compound; symmetry; case; method; remark; result
A15 triniobium aluminide; Pm-3n; point defect Rh_Nb, 1 of 24 replaced; HSE06; -; substitution energy -1.78 eV
GeSiC; Cm; B substituting for C (site 1 of 2), 1 in 12; r2SCAN; -; "a-axis length 11.43 Å; lattice parameter b 3.333 Å; lattice parameter c 4.971 Å; average nearest-neighbor distance at the doped site 1.617 Å; change in cell volume per atom 0.393 %"
MgIn2SiO6; I4/m; -; MACE-MPA-0 (machine-learned potential); -; formation enthalpy -2.10 eV atom⁻¹
Ti2AlC MAX phase; P63/mmc; -; BEEF-vdW; -; electronic density of states near the Fermi level (within about 0.4 eV) 0.413 states/eV per atom
ScRhAs; P-62m; (10-10) facet, 17.0 Å slab; HSE06; -; work function φ 3.54 eV
NiPd7Cu2; Amm2; -; HSE06; -; "electronic density of states near the Fermi level (within about 0.4 eV) 0.439 states/eV per atom; spin polarization P close to the Fermi level -41.83 %; largest atomic spin magnetic moment 1.481 μ_B"
CsInBr3; P-1; (0 1 0) facet, 22.5 Å slab; HSE06; -; surface formation energy 0.09 J/m^2
ZrPd2; I4/mmm; neutral C interstitial, 27-atom cell, Zr-rich; HSE06; doubtful: it includes the strain energy of another functional's geometry; formation enthalpy 1.30 eV
TiNi7; P-6m2; point defect Va_Ni^0 (site 2 of 3), periodic cell with 24 atoms; PBEsol; -; "electronic density of states near the Fermi level (within about 0.4 eV) 1.386 states/eV per atom; spin polarization P close to the Fermi level -19.66 %; net magnetic moment of the simulation cell (spin only) 3.519 μ_B; largest atomic spin magnetic moment 0.332 μ_B"
Ti3Mo2Ni; P4/mmm; point defect Va_Ti^0 (8-fold site), periodic cell with 24 atoms; r2SCAN+rVV10; -; electronic density of states near the Fermi level (within about 0.4 eV) 1.061 states/eV per atom
Pt2CuGa; Fmmm; -; PET-OMAD-S (machine-learned potential); -; volume per atom 13.7 Å³/atom
Hf2VTe6; C2/m; freestanding sheet, thickness 1 layer; r2SCAN+D3(BJ); -; "average nearest-neighbor distance 2.817 Å; thickness between the outermost atoms 3.587 Å; a-axis length 3.841 Å; lattice parameter b 20.11 Å"
hexagonal InGaO3; -; point defect Re_Ga, 1 of 6 replaced; LDA; doubtful: the moment doesn't fit the electron count, so bands are partly filled on this k-mesh; "net magnetic moment of the simulation cell (spin only) 3.408 μ_B; largest atomic spin magnetic moment 2.207 μ_B"
SrAuBi2; P4/nmm; (100) surface, 7.1 Å film; PBEsol; -; electronic density of states near the Fermi level (within about 0.2 eV) 0.608 states/eV per atom
orthorhombic indium monosulfide; -; point defect Rh_In, Rh doping level: 25%; PBEsol; -; "a-axis length 3.870 Å; lattice parameter b 11.32 Å; lattice parameter c 3.738 Å; doped-site bond distance d_avg, averaged over the 4 nearest neighbours 2.374 Å; change in cell volume per atom -11.36 %"
Hf5Co4Pd; P4/mmm; -; r2SCAN; -; "electronic density of states near the Fermi level (within about 0.2 eV) 0.569 states/eV per atom; spin polarization P close to the Fermi level 34.01 %; largest atomic spin magnetic moment 1.489 μ_B"